At the HSE06-D3(BJ)//r2SCAN+rVV10 level, the etch step (*O)2SiF(OH) + HF(g) + HF(g) → (*O)SiF2(OH) + *OH + HF(g) (HF breaking the Si-O back bond, with a second HF as the proton's relay) on amorphous SiO2 surface with 4.1 OH nm⁻² (initial bond lengths at one Si site: Si–F 1.59 Å, Si–O 1.59, 1.61, 1.63 Å, cell area 1.45 nm²) (remark: not checked against measurements; one patch of a glass that a learned potential made; one site of one small amorphous model; the reference surface relaxed to a lower form; the surface is metastable, as it has a lower form) shows a total co-adsorption energy of the two molecules in the initial state, negative for binding of -1.06 eV, an E_rxn, isolated reactants to isolated products of -0.20 eV, a minimum ΔE_rxn over the sites sampled (separated reactants → separated products) of -0.62 eV and a reaction energy before product desorption, relative to the separated reactants of -0.86 eV.